DFT results

formula & system & theory & remark & molecular adsorption energy (negative if bound) [eV] \\
\hline
bare TiN(100) & MoO2Cl2 adsorbed on a full inhibitor layer of butylsilane (bound by SiH3(nBu) → SiC4H11* + ½ H2; 5.6 per nm²), less one molecule per cell,, 1.78 nm² cell & optB88-vdW//r2SCAN+rVV10 & not checked against measurements; it binds more strongly between the inhibitors & -0.61 \\
pristine amorphous HfO$_2$ & tetrakis(dimethylamido)hafnium adsorbed on a full inhibitor layer of (dimethylamino)trimethylsilane (bound by SiMe3(NMe2) → SiC3H9* + C2H6N*; 0.8 per nm²), simulation cell cross-section 1.19 nm² & r2SCAN+rVV10 & not checked against measurements; one patch of a glass that a learned potential made & -2.08 \\